NbS2 (Pa-3) by PET-OMAD-S (machine-learned potential) (remark: doubtful: it includes the strain energy of another functional's geometry) → structural energy difference relative to the R3m form 429.2 meV per atom